With PBEsol+DMFT at 600 K with a fixed double counting, we obtain for Ni₂Pd₂Au (#139) (double counting: fixed, kelvin: 600) a magnetic ions' share of the states at the poorer edge of the gap by DMFT, taken as 0 if there is no gap or a wide band sets it of 0.00 %.
Calculations on LiLa₃TiO₇ (#4) with r2SCAN yield a bulk modulus of 99 GPa.
With HSE06, we obtain for Li₂NiP₄O₁₂ (#62) (element: Li) a mean binding energy of the Li of 5.94 eV, a mean voltage for removing all the Li of 5.94 V, a swelling with the Li, against the emptied crystal of 2.6 %, an energy above rivals with all the Li removed of 167 meV per atom and a calculated band gap with all the Li removed of 2.10 eV.
Calculations on TcOsB4 (P-6m2) with r2SCAN yield a shear modulus of 259 GPa and a Young's modulus of 619 GPa.
With PBEsol, we obtain for the (113) surface of ScCoPdSn (P4/nmm) a work function of 4.0 eV.
Calculations on WCuSi₂ (#11) with r2SCAN yield a net moment of 0.0 μB per atom.
With r²SCAN+U+rVV10, we obtain for Nb₂VO₇ (#14) a net moment of 0.0 μB per atom.
With r²SCAN+rVV10, we obtain for thallous telluride (#194) a net moment of 0.0 μB per atom.
With r²SCAN+rVV10, we obtain for LuCuGe (#186) (non-spin-polarized) an energy of formation of -0.7 eV per atom.
Calculations on the (121) surface of ZrTiO4 (P2/c) with r2SCAN yield a surface energy of 0.9 J/m².
With r2SCAN, we obtain for wurtzite magnesium selenide(101̄0) surface a surface energy of 0.5 J/m².
With r2SCAN, we obtain for the (211) surface of Rh7IrAl8 (Pm-3m) a surface energy of 2.3 J/m².
Calculations on Nb2VO5 (C2/c) with r²SCAN+U yield a calculated least direct gap of 0.29 eV.
Calculations on Ag4Cu5O10 (P2/m) with r2SCAN yield a net moment of 0.0 μB per atom.
With r²SCAN+rVV10, we obtain for La₂VTe₄ (#11) a largest atomic moment of 2.61 μB, a magnetisation of 0.00 T and a lead of parallel spins over the best other order of -29 meV per magnetic atom.
Calculations on RaCu2O2 (I41/amd) with r2SCAN yield an energy of formation of -1.4 eV per atom.
Calculations on La2AlWN5 (P21/c) with r2SCAN yield a volume of 17 Å³ per atom.
With r²SCAN+rVV10, we obtain for SiSeF₈ (#113) a volume of 16 Å³ per atom.
Calculations on Mg₃Fe₄Pd₆ZnAl₆ (#47) with r2SCAN yield a net moment of 0.0 μB per atom.
With r2SCAN, we obtain for K3Tc2O4F3 (I4/mmm) a net moment of 0.0 μB per atom.
With r2SCAN, we obtain for NaFe₄N₄(0001) surface (#166) a surface energy of 1.0 J/m².
Calculations on In₂SnO₅ (#15) with r²SCAN+rVV10 yield a net moment of 0.0 μB per atom.
With r²SCAN+rVV10, we obtain for Li(CF₄)₃(PF₆) (#2) a density of 2.50 g/cm³ and a cohesive energy of 4.26 eV/atom.
With r2SCAN, we obtain for Pd₈Si (#57) a density of 10.97 g/cm³, an energy above competing phases of 18 meV/atom, a cohesive energy of 4.42 eV/atom and a states at Fermi level of 0.98 per eV per atom.